Q: What does vdW-DF-cx give for hexagonal Ti4NiGaC2 in P-6m2, #187?
A: The density of states within about 0.2 eV of the Fermi level is 0.492 states/eV per atom.

Task: estimate the r2SCAN+D4 result for Cs2SrCdCl6 in Fm-3m.
Answer: computed band gap 4.97 eV

Q: What does B3PW91 give for rhombohedral Y2Se3 in R-3c, #167?
A: The bulk modulus is 63 GPa.

Q: What does HISS give for tetragonal SnGe2SiTe8 in P-4, #81 (remark: doubtful: it relaxed to a cell whose proportions differ from the given one's by over 8%)?
A: The computed smallest direct gap is 1.466 eV and the hole mass (harmonic mean over directions) is 0.388 m_e.